Calculated properties

Calculations on In2Se3 (diindium triselenide) (space group P-3m1, #164) with r2SCAN+rVV10 (remark: has imaginary modes) yield a frequency of the most unstable phonon mode of -75 cm-1.

With DFT-r2SCAN, we obtain for KCd(CO3)F (space group P-6c2) a formation energy per atom of -1.9 eV/atom.

With HSE06+SOC, we obtain for Sn3S4 (space group R-3m, #166) an undoped Seebeck coefficient at 300 K in the density-of-states scattering model of -11 μV/K, an undoped Seebeck coefficient at 600 K in the density-of-states scattering model of 0 μV/K and an undoped Seebeck coefficient at 900 K in the density-of-states scattering model of 10 μV/K.

With DFT-HSE06, we obtain for Bi6TeO12 (space group R-3, #148) an optical permittivity ε_opt of 5.12, a RI of 2.26, a birefringence Δn of 0.118, a below-bandgap Fresnel reflectance of 0.150 and an αel of 41.1 Å³ per formula unit.

With DFT-r2SCAN, we obtain for Ta3S4 (space group P63/m, #176) a tantalum phonon band centre of 137 cm-1 and a sulfur phonon band centre of 305 cm-1.

With r2SCAN+rVV10, we obtain for Sr6TeSe5 (space group C2/m, #12) (at 300 K) a frequency below which phonons contribute 50% of κL in 100 nm grains of 70 cm-1 and a frequency below which phonons contribute 90% of κL in 100 nm grains of 116 cm-1.

Calculations on GeS (germanium(II) sulfide) (space group P3m1, #156) (at 600 K) with r2SCAN+rVV10 yield a κ_lat of 4.5 W/m-K, a lattice thermal conductivity κl in the absence of isotopic disorder of 4.6 W/m-K, a lattice thermal conductivity at a crystallite size of 100 nm of 3.5 W/m-K, a lattice thermal diffusivity (D_lat) of 2.7 mm²/s, an isochoric volumetric heat capacity of 1.71 MJ/(m³ K) and a specific-heat-weighted anharmonic phonon linewidth in percent of frequency of 3.7.

With DFT-r2SCAN, we obtain for Ca2ZnO3 (space group Cmc21, #36) (at 300 K) a median mean free path Λ of thermal energy carriers of 35 nm, a median group velocity of heat-carrying phonons of 3.4 km/s and a median lifetime of heat-carrying phonons of 9.5 ps.